formula	symmetry	system	functional	result
Pb$_{3}$HgSe$_{2}$Te$_{2}$	P3m1, #156	-	hybrid DFT (HSE06)	calculated E$_{g}$ (direct) 1.231 eV; hole effective mass (harmonic mean over directions) 0.513 m₀
SrCuH3	Cmc21	at 2.5 GPa	DFT (r2SCAN)	largest H–ligand distance in the first coordination shell 1.660 angstrom; relative volume change -4.993 %